Calculated properties

PBE predicts that TiSiO₄ (Pmn2₁) has a directional harmonic mean hole mass ⟨1/mh*⟩⁻¹ of 1.771 m_0.

PBEsol predicts that Ge₄TeSe₃ (R3m) (remark: doubtful: the gap is so narrow that the bands may be inverted) has a directional harmonic mean hole mass ⟨1/mh*⟩⁻¹ of 0.250 m_0.

PBEsol+D3 predicts that an ultrathin sheet of PbSiCS (R3m) (1 ML) has a directional harmonic mean hole mass ⟨1/mh*⟩⁻¹ of 0.426 m_0.

LDA gives Sc₂Ge₂S₅ (P-3m1) a directional harmonic mean hole mass ⟨1/mh*⟩⁻¹ of 0.548 m_0.

PBE+D3 predicts that an ultrathin sheet of BiSbSeTe₂ (P2₁/m) (1 ML) (remark: doubtful) has a directional harmonic mean hole mass ⟨1/mh*⟩⁻¹ of 0.768 m_0.

WC gives an ultrathin sheet of α-MgCl₂ (2-layer slab) a directional harmonic mean hole mass ⟨1/mh*⟩⁻¹ of 6.397 m_0.

PBE gives Ba₄SeS₃ (Pm-3m) a directional harmonic mean hole mass ⟨1/mh*⟩⁻¹ of 0.550 m_0, a Hill shear modulus of 23.54 GPa, an isotropic Young's modulus in the Voigt–Reuss–Hill (VRH) scheme of 59.08 GPa, a highest Γ-point phonon frequency of the simulation cell of 157.0 1/cm, a mixing energy relative to BaS and BaSe in the Fm-3m structure of 9.693 meV/atom and a Hill-averaged Poisson ratio of 0.255.

PBE+D3(BJ) predicts that Hf₃S₅Te (R3) has a directional harmonic mean hole mass ⟨1/mh*⟩⁻¹ of 0.401 m_0.

PBEsol gives Ga₅PAs₄ (R3m) a directional harmonic mean hole mass ⟨1/mh*⟩⁻¹ of 0.098 m_0, a Hill shear modulus of 45.02 GPa, an isotropic Young's modulus in the Voigt–Reuss–Hill (VRH) scheme of 111.9 GPa, an elastic modulus C11 of 139.8 GPa and an elastic modulus C12 of 42.51 GPa.

PBE+D3(BJ) gives Zr₂Br₇Cl (P1) (remark: doubtful) a directional harmonic mean hole mass ⟨1/mh*⟩⁻¹ of 1.407 m_0.

r²SCAN gives CdZn₃S₃Se (Amm2) a directional harmonic mean hole mass ⟨1/mh*⟩⁻¹ of 0.401 m_0, a Hill shear modulus of 27.31 GPa, an isotropic Young's modulus in the Voigt–Reuss–Hill (VRH) scheme of 72.32 GPa, a highest Γ-point phonon frequency of the simulation cell of 313.5 1/cm, a mixing energy relative to Zn₄S₃Se and Cd₄S₃Se in the Amm2 structure of 36.07 meV/atom and a Hill-averaged Poisson ratio of 0.324.

PBEsol predicts that Hg₂Mg₂SeS₃ (Fmm2) has a directional harmonic mean hole mass ⟨1/mh*⟩⁻¹ of 0.295 m_0, a Hill shear modulus of 16.04 GPa, an isotropic Young's modulus in the Voigt–Reuss–Hill (VRH) scheme of 43.92 GPa, a highest Γ-point phonon frequency of the simulation cell of 343.9 1/cm, a mixing energy relative to MgHgS₂ and MgHgSe₂ in the P-4m2 structure of 2.905 meV/atom and a Hill-averaged Poisson ratio of 0.369.

PBE+D3(BJ) gives Ca₃AsPO₈ (R3m) (remark: doubtful) a directional harmonic mean hole mass ⟨1/mh*⟩⁻¹ of 2.418 m_0.

rev-vdW-DF2 predicts that Ge₂SSe (P2₁/m) has a directional harmonic mean hole mass ⟨1/mh*⟩⁻¹ of 0.474 m_0.

rev-vdW-DF2 gives Mg₃CdTe₄ (Pm) a directional harmonic mean hole mass ⟨1/mh*⟩⁻¹ of 0.415 m_0.

PBEsol predicts that AlGa₂InP₄ (Amm2) has a directional harmonic mean hole mass ⟨1/mh*⟩⁻¹ of 0.230 m_0, a highest Γ-point phonon frequency of the simulation cell of 413.3 1/cm and a mixing energy relative to In₃AlP₄ and Ga₃AlP₄ in the Amm2 structure of 17.85 meV/atom.

r²SCAN predicts that an ultrathin sheet of PtSn₂SSe₅ (Cm) (1 ML) (remark: doubtful) has a directional harmonic mean hole mass ⟨1/mh*⟩⁻¹ of 0.695 m_0.

PBE+D3(BJ) gives Ga₃P₃H₂ (R3m) a directional harmonic mean hole mass ⟨1/mh*⟩⁻¹ of 0.320 m_0, a Hill shear modulus of 33.19 GPa, an isotropic Young's modulus in the Voigt–Reuss–Hill (VRH) scheme of 77.51 GPa, an elastic modulus C11 of 128.9 GPa and an elastic modulus C12 of 39.35 GPa.

LAK predicts that MgCaC₄ (Cm) has a directional harmonic mean hole mass ⟨1/mh*⟩⁻¹ of 6.512 m_0.

revTPSS predicts that InAlSTe (C2) (remark: doubtful: the gap is so narrow that the bands may be inverted) has a directional harmonic mean hole mass ⟨1/mh*⟩⁻¹ of 0.411 m_0.

PBE predicts that Ba2ZrTiO6 (P4mm) (remark: doubtful) has a directional harmonic mean hole mass ⟨1/mh*⟩⁻¹ of 1.347 m_0.

PBE predicts that SnPb₄SeS₄ (Imm2) (remark: doubtful: the gap is so narrow that the bands may be inverted) has a directional harmonic mean hole mass ⟨1/mh*⟩⁻¹ of 0.109 m_0.

optB88-vdW predicts that Al5GaSb2As4 (P3m1) (remark: doubtful: the gap is so narrow that the bands may be inverted) has a directional harmonic mean hole mass ⟨1/mh*⟩⁻¹ of 0.180 m_0.

r²SCAN predicts that Li₂SeO₄ (Cmcm) has a directional harmonic mean hole mass ⟨1/mh*⟩⁻¹ of 2.359 m_0.

PBE gives Nb₂ScLaO₈ (I-4) (remark: doubtful) a directional harmonic mean hole mass ⟨1/mh*⟩⁻¹ of 1.786 m_0.

PBEsol predicts that La₂K₂SiC₃O₁₂ (Pm) (remark: doubtful) has a directional harmonic mean hole mass ⟨1/mh*⟩⁻¹ of 2.442 m_0.

PBEsol gives BPC2 (P2221) a directional harmonic mean hole mass ⟨1/mh*⟩⁻¹ of 0.286 m_0, a Hill shear modulus of 264.6 GPa and an isotropic Young's modulus in the Voigt–Reuss–Hill (VRH) scheme of 594.5 GPa.

LAK gives Ag₅Na₃Se₄ (P-43m) a directional harmonic mean hole mass ⟨1/mh*⟩⁻¹ of 0.207 m_0.

PBE gives In2ScAlO6 (R3) (remark: doubtful) a directional harmonic mean hole mass ⟨1/mh*⟩⁻¹ of 2.554 m_0.

r²SCAN predicts that an ultrathin sheet of Ga₄TeSeS₂ has a directional harmonic mean hole mass ⟨1/mh*⟩⁻¹ of 0.215 m_0.

LDA predicts that BN (Fmm2) has a directional harmonic mean hole mass ⟨1/mh*⟩⁻¹ of 0.908 m_0.

r²SCAN gives SnGeSi₂O₈ (P1) (remark: doubtful) a directional harmonic mean hole mass ⟨1/mh*⟩⁻¹ of 2.088 m_0.